DFT results

According to HSE06 on r2SCAN geometries, an O atom (bonded to 1 In, 1 Ga and 2 Zn; 3.11 Å from the defect) at an O vacancy (charge 0; the missing O was bonded to 3 In; nearest metals In at 1.7 Å, In at 1.9 Å, In at 2.0 Å, Zn at 3.1 Å and Zn at 3.4 Å) in amorphous InGaZnO₄ with a low mass density of 4.75 g cm⁻³ (remark: such values missed their lab check; a learned potential made the glass) has an oxygen-17 quadrupolar coupling C_Q of 3.76 MHz.